Calculated properties

Compound & Method & Minimum adsorbate–surface Ir–Si distance [angstrom] & Shortest bond between an Ir atom of the adsorbate and an Ir atom of the surface [angstrom] & Minimum adsorbate–surface C–Si distance [angstrom] & Minimum adsorbate–surface C–Ir distance [angstrom] & Maximum Ir-C bond length within the adsorbate [angstrom] & d_max(C-C) within the adsorbate [angstrom] \\
\hline
IrCp(CO)2 adsorbed on Si-terminated IrSi(011) (axes b < a < c) & rev-vdW-DF2 & 2.35 & 2.88 & 1.90 & 2.02 & 2.16 & 1.52 \\